Q: What does SOGGA give for zircon-type EuCrO4?
A: The magnetization M is 1.17 μB/atom.

Q: What does r2SCAN give for Al_Zn (site 1 of 4) in MgZn7O8 [#12] (substitution level 1/21)?
A: The cell parameter a is 9.999 Å, the cell length b is 3.014 Å, the c lattice constant is 10.47 Å, the doped-site bond distance d_avg, averaged over the 6 nearest neighbours is 1.959 Å and the volume change per atom is 0.537 %.

Task: estimate the PBEsol result for Mg4WTe3O16 [#5].
Answer: formation enthalpy -1.93 eV atom⁻¹

Task: estimate the rVV10 result for Sb_S (next to 2 In and 1 Sc) in ScInS3 [#9] (substitution level 1/18).
Answer: cell spin magnetic moment 1 μ_B and maximum site-projected spin moment 0.307 μ_B

Q: What does PBEsol give for SrLa4 [#139]?
A: The N(E) within ~0.2 eV of E_F is 1.529 states/eV per atom, the Hill shear modulus is 14.96 GPa, the Young's modulus (Voigt–Reuss–Hill average) is 36.61 GPa, the c11 is 48.17 GPa, the c12 is 0.23 GPa and the c13 is 16.08 GPa.

Q: What does r²SCAN+SOC give for a (110) slab of BaSr2Ca3 [#123] (d_slab = 13.0 Å) (remark: doubtful)?
A: The N(E) within ~0.2 eV of E_F is 1.325 states/eV per atom.

Task: estimate the r2SCAN result for Hf_Zr in Zr6C2N [#162] (substitution level 1/18) (remark: doubtful: the cells may differ in a second way, such as a distortion that only some of them made, so their differences needn't come from the stated change).
Answer: cell parameter a 5.744 Å

Q: What does PBEsol give for a (110) slab of Tl2Cu2SnSe4 [#42] (d_slab = 8.0 Å)?
A: The surface energy γ is 0.20 J m-2.

Task: estimate the PBEsol result for a (10-10) slab of Y2ZrIr3 [#194] (d_slab = 4.9 Å).
Answer: electron work function 3.41 eV

Task: estimate the GFN1-xTB (tight binding) result for V_Si[0] (next to 4 Ge) in Ge7Si5C2 [#160] (42-atom supercell).
Answer: N(E) within ~0.4 eV of E_F 0.177 states/eV per atom

Task: estimate the HSE06 result for Te_Be in B3 BeS (substitution level 1/27).
Answer: cell parameter a 4.915 Å, doped-site bond distance d_avg, averaged over the 4 nearest neighbours 2.609 Å and volume change per atom 3.927 %

Task: estimate the r2SCAN result for Pt_Pd in VPd12 [#204] (Pt doping level: 8.33%).
Answer: cell parameter a 7.341 Å, doped-site bond distance d_avg, averaged over the 11 nearest neighbours 2.736 Å and volume change per atom 0.132 %